First-principles data

1. CuAu-ordered InGaSb2 (P-4m2): r2SCAN+rVV10 mean Bader atomic volume of indium 27.0 Å3, mean Bader atomic volume of gallium 21.2 Å3, mean Bader atomic volume of antimony 38.9 Å3
2. Rb2Tl2S3 (C2/m): r2SCAN+rVV10 electron effective mass mn* (density of states) 1.0 m_e, Nc at 300 K 2.6e+19 per cm³, energy offset of the second conduction band from the first 1.22 eV, effective mass of a hole (m*h) 1.2 m_e, hole DOS effective mass 3.7 m_e, Nv at 300 K 1.8e+20 per cm³
3. Ba4Bi3NiO12 (No. 229): r2SCAN+U total DOS at the Fermi energy calculated with SOC 0.08 per eV per atom
4. SrNi2TeO6 (No. 146): HSE calculated band-gap energy 3.6 eV
5. CaAu4Bi (No. 216): r²SCAN minimum Au–Au interatomic distance 2.82 Å, dNN(Au–Bi) 3.31 Å, dNN(Ca–Au) 3.31 Å
6. C6H18FeHgN4S5Sb2 (No. 2): r2SCAN+rVV10 effective electron mass at 6° to the [1−10] direction 26 m_e
7. KCr3O5 (No. 12): r2SCAN+U mh* along b 3.2 m_e, hole effective mass at 11 degrees from the direction perpendicular to the ab plane 4.3 m_e, mh* (11° from a) 22 m_e
8. C10H16N8O3 (No. 80): r2SCAN+rVV10 N 2p electron count per atom (filled states) 3.6, band center ε_2p − E_VBM of occupied N states -5.26 eV